Simulation summary

| crystal | space group | case | method | remark | isotropic ¹³C hyperfine coupling a [MHz] | axial ¹³C hyperfine coupling b (A∥ = a + 2b) [MHz] |
|---|---|---|---|---|---|---|
| C (carbon) | Fd$\bar{3}$m, #227 | nitrogen-vacancy (NV) center (N$_\text{C}$–V$_\text{C}$), charge 0, spin 1/2, about Cs symmetry, nucleus: C with 4 C at 1.54 to 1.57 Å, 4.4 Å from the atom with the most spin, mean of 2 alike | r²SCAN on HSE06 geometries | may be spin-contaminated; in a test radical the isotropic part was over 25% off the all-electron value | -28.6 | -4.09 |
| 4H-silicon carbide | P6$_{3}$mc, #186 | pair made of a Si antisite on the C site and vanadium on the Si site, 4H polytype, charge 0, spin 1/2, on the quasi-cubic site of C and the quasi-cubic site of Si, about C1 symmetry, nucleus: C with 3 Si at 1.85 to 1.86 Å and 1 V at 1.99 Å, 1.99 Å from the atom with the most spin | r²SCAN on HSE06 geometries | in a test radical the isotropic part was over 25% off the all-electron value | -7.24 | 2.92 |